Calculations on LiSb in #123 with r²SCAN yield a computed VBM–CBM gap of 0.0 eV.
With HSE06, we obtain for K2In2Al3F13 in #2 a computed VBM–CBM gap of 3.0 eV.